Simulation summary

compound & symmetry & system & theory & remark & result \\
\hline
ZnIn$_2$Te$_4$ & #82 & - & HSE06 with spin-orbit coupling where it matters, at 300 K & - & m*$_{DOS}$,h (HSE06) 0.53 m0 \\
CaMg$_2$N$_2$ & #164 & - & HSE06 hybrid DFT & - & m*$_{DOS}$,h (HSE06) 1.33 m0; hole Fermi surface complexity factor (HSE06) 1.5; smallest principal hole effective mass (HSE06) 0.48 m0; HSE06 hole effective mass along the heaviest direction 2.17 m0; minimum vertical separation between the two highest valence bands near the VBM (HSE06) 0.01 eV; assured N$_v$*K* for holes (HSE06) 1.5 \\
ZnInAsTe & #160 & - & HSE06 with spin-orbit coupling where it matters, at 300 K & - & m*$_{DOS}$,h (HSE06) 0.64 m0 \\
Ba$_4$Zr$_3$TiO$_{12}$ & #123 & carriers: holes & HSE06 with spin-orbit coupling where it matters, at 300 K & - & m*$_{DOS}$,h (HSE06) 7.69 m0 \\
AgZn$_2$InS$_4$ & #82 & - & HSE06 with spin-orbit coupling where it matters, at 300 K & - & m*$_{DOS}$,h (HSE06) 1.76 m0 \\
Li$_2$SnSiS$_4$ & #121 & carriers: holes & HSE06 with spin-orbit coupling where it matters, at 300 K & - & m*$_{DOS}$,h (HSE06) 1.80 m0 \\
Ga3AlN4 & Pm & - & HSE06 with spin-orbit coupling where it matters, at 300 K & - & m*$_{DOS}$,h (HSE06) 1.73 m0 \\
stannite CuZn2GaSe4 & I-42m & - & HSE06 with spin-orbit coupling where it matters, at 300 K & - & m*$_{DOS}$,h (HSE06) 0.70 m0 \\
LaBi5O9 & Cm & - & HSE06 hybrid DFT & - & m*$_{DOS}$,h (HSE06) 8.16 m0; hole Fermi surface complexity factor (HSE06) 5.3; smallest principal hole effective mass (HSE06) 0.91 m0; minimum vertical separation between the two highest valence bands near the VBM (HSE06) 0.30 eV; assured N$_v$*K* for holes (HSE06) 4.6; assured DOS mass m$_d$* for holes from HSE06 6.58 m0 \\
SrZn$_2$As$_2$ & #164 & - & HSE06 with spin-orbit coupling where it matters, at 300 K & - & m*$_{DOS}$,h (HSE06) 0.29 m0 \\
Ag$_2$TeO$_3$ & #14 & - & HSE06 with spin-orbit coupling where it matters, at 300 K & - & m*$_{DOS}$,h (HSE06) 2.77 m0 \\
Ag2GaBO4 & I-4 & - & HSE06 with spin-orbit coupling where it matters, at 300 K & - & m*$_{DOS}$,h (HSE06) 8.23 m0 \\
CuInSnS4 & Imma & carriers: holes & HSE06 with spin-orbit coupling where it matters, at 300 K & - & m*$_{DOS}$,h (HSE06) 3.79 m0 \\
chalcopyrite BeGeP$_2$ & - & carriers: holes & HSE06 with spin-orbit coupling where it matters, at 300 K & - & m*$_{DOS}$,h (HSE06) 0.63 m0 \\
Ba$_2$GeSe$_2$S$_2$ & #40 & carriers: holes & HSE06 with spin-orbit coupling where it matters, at 300 K & - & m*$_{DOS}$,h (HSE06) 0.95 m0 \\
Bi$_3$InSe$_6$ & #160 & - & HSE06 with spin-orbit coupling where it matters, at 300 K & - & m*$_{DOS}$,h (HSE06) 0.35 m0 \\
ordered GaTe$_{0.25}$Se$_{0.75}$ & #186 & - & HSE06 with spin-orbit coupling where it matters, at 300 K & - & m*$_{DOS}$,h (HSE06) 0.62 m0 \\
Sn3WO6 & C2/c & carriers: holes & HSE06 with spin-orbit coupling where it matters, at 300 K & - & m*$_{DOS}$,h (HSE06) 3.19 m0 \\
SrCoRuO$_5$ & #15 & - & HSE06 with spin-orbit coupling where it matters, at 300 K & without spin-orbit coupling & m*$_{DOS}$,h (HSE06) 3.83 m0 \\
Ta2SbS10 & P21212 & - & HSE06 hybrid DFT & - & m*$_{DOS}$,h (HSE06) 7.38 m0; hole Fermi surface complexity factor (HSE06) 2.1; smallest principal hole effective mass (HSE06) 2.11 m0; HSE06 hole effective mass along the heaviest direction 39.68 m0; minimum vertical separation between the two highest valence bands near the VBM (HSE06) 0.00 eV; assured N$_v$*K* for holes (HSE06) 2.0 \\
AgAsO$_2$ & #5 & - & HSE06 with spin-orbit coupling where it matters, at 300 K & - & m*$_{DOS}$,h (HSE06) 2.72 m0 \\
Ga$_2$SbS$_4$ & #126 & - & HSE06 with spin-orbit coupling where it matters, at 300 K & - & m*$_{DOS}$,h (HSE06) 3.63 m0 \\
orthorhombic CaHfO$_3$ & - & carriers: holes & HSE06 with spin-orbit coupling where it matters, at 300 K & - & m*$_{DOS}$,h (HSE06) 1.74 m0 \\
GaGeO3 & P-31m & carriers: holes & HSE06 with spin-orbit coupling where it matters, at 300 K & - & m*$_{DOS}$,h (HSE06) 1.74 m0 \\